DFT results

Crystal	Symmetry	Functional	Harmonic average of the effective mass of holes over crystal directions [m_e]	Hill shear modulus [GPa]	Young's modulus E in the Hill approximation [GPa]	Highest Γ-point phonon frequency of the simulation cell [cm⁻¹]	ΔE_mix vs. Imm2 InGa4Sb5 and Imm2 InGa4P5 [meV per atom]	Poisson's ratio (Voigt–Reuss–Hill average)
monoclinic Ga4 In1 P3 Sb2	No. 8	PBEsol	0.083	38.31	96.11	354.5	39.84	0.255